Calculations on a neutral H interstitial in Cu6GaSn (P-6m2) (24-atom cell, from the pure elements) with PET-OMAD-S (machine-learned potential) yield a ΔEf of 0.30 eV.
With PET-MAD-S 1.6 (machine-learned potential), we obtain for a neutral arsenic-site vacancy (next to 3 B and 1 In) in InGaBAs3 (P3m1) (24-atom cell, from the pure elements) a ΔEf of 1.84 eV.